the gas-phase reaction Al(CH3CH(CH3)O)(CH3)2 + Si(NH2)(OSiH3)3 → Al(CH3CH(CH3)O)(CH3)(NH2) + Si(CH3)(OSiH3)3, second reactant: a molecular model of an amino group on oxide; surface modeled: silicon oxynitride by ωB97X-D3(BJ) -> Al-N distance (new bond in the first product) 1.78 Å, Al-N Mayer bond order (new bond in the first product) 1.18, Hirshfeld charge on the Al in the first product 0.60 e, Si-C distance (new bond in the second product) 1.84 Å, Si-C Mayer bond order (new bond in the second product) 1.22, Hirshfeld charge on the Si at the reaction site in the second product 0.57 e